simple cubic Ge (111) surface [Pm3̄m], d_slab = 9.2 Å | WC | surface energy σ 0.99 J/m2; vs experimental value: Ge (Fd-3m): surface energy 1.06 J/m² ((111) face)
rutile GeO2 [P42/mnm], (001) surface, 5.8 Å film | revTPSS (remark: doubtful: it includes the strain energy of another functional's geometry) | surface energy σ 1.46 J/m2
calcium chloride CaCl₂ [Fm3̄m], (111) facet, d_slab = 3.8 Å | PW91 (remark: doubtful: it includes the strain energy of another functional's geometry) | surface energy σ 0.15 J/m2
Ti₃Ag intermetallic [Pm3̄m], (111) facet, d_slab = 4.7 Å | PBEsol | surface energy σ 1.89 J/m2
NbW [Cmme], (010) surface, 4.6 Å film | PBEsol (remark: doubtful: it includes the strain energy of another functional's geometry) | surface energy σ 2.95 J/m2
Ga2NP [R3m], (11-20) surface, 3.5 Å film | PBEsol | surface energy σ 0.48 J/m2
PbSiGe₂ (112̄0) surface [P3m1], d_slab = 8.3 Å | optB88-vdW | surface energy σ 0.61 J/m2
Nb₂AsP (100) surface [Imm2], d_slab = 6.7 Å | PBE (remark: doubtful: it includes the strain energy of another functional's geometry) | surface energy σ 2.34 J/m2
B2 RuAl [Pm-3m], (110) surface, 8.5 Å film | PBE | surface energy σ 2.22 J/m2
SnSeS (110) surface [Imma], d_slab = 8.0 Å | revPBE+D3(BJ) (remark: doubtful: it includes the strain energy of another functional's geometry) | surface energy σ 0.60 J/m2
molybdenum boride MoB [I4₁/amd], (110) facet, d_slab = 6.6 Å | PET-MAD-S 1.6 (machine-learned potential) | surface energy σ 2.68 J/m2
Ni₃Cu intermetallic [I4/mmm], (100) facet, d_slab = 3.5 Å | PET-OMat-S (machine-learned potential) | surface energy σ 2.13 J/m2
lanthanum ruthenium silicide LaRuSi₃ [I4mm], (100) facet, d_slab = 8.5 Å | PET-OMAD-S (machine-learned potential) | surface energy σ 1.22 J/m2
2H-CuGaO₂ (112̄0) surface, d_slab = 5.9 Å | PBE+U (remark: doubtful: it includes the strain energy of another functional's geometry) | surface energy σ 0.95 J/m2
AlBSb2 [R3m], (11-20) surface, 8.0 Å film | WC (remark: doubtful: it includes the strain energy of another functional's geometry) | surface energy σ 0.52 J/m2
ZrCu₂Cd intermetallic [Fm3̄m], (110) facet, d_slab = 9.1 Å | PW91 (remark: doubtful: it includes the strain energy of another functional's geometry) | surface energy σ 1.60 J/m2
SrCaPCl [P4/mmm], (110) surface, 9.1 Å film | PBEsol+D3(BJ) (remark: doubtful: it includes the strain energy of another functional's geometry) | surface energy σ 0.56 J/m2
Fe₂PtNi intermetallic [C2/m], (010) facet, d_slab = 6.7 Å | PBE | surface energy σ 2.03 J/m2
TiSnS4 [Imma], (110) surface, 12.5 Å film | RPBE (remark: doubtful: it includes the strain energy of another functional's geometry) | surface energy σ 0.09 J/m2
yttrium scandium indium nitride YScInN₃ [Imm2], (010) facet, d_slab = 9.5 Å | PBE | surface energy σ 0.87 J/m2
trigonal Te (0001) surface, d_slab = 10.0 Å | MACE-MPA-0 (machine-learned potential) (remark: doubtful) | surface energy σ 0.26 J/m2
niobium nitride NbN [I4₁md], (110) facet, d_slab = 7.1 Å | rVV10 (remark: doubtful: it includes the strain energy of another functional's geometry) | surface energy σ 2.93 J/m2
orthorhombic Ag₃Sn (100) surface, d_slab = 7.3 Å | PBE | surface energy σ 0.58 J/m2
rock-salt LuS (001) surface, d_slab = 10.6 Å | r2SCAN+D3(BJ)+SOC (remark: doubtful: it includes the strain energy of another functional's geometry) | surface energy σ 0.93 J/m2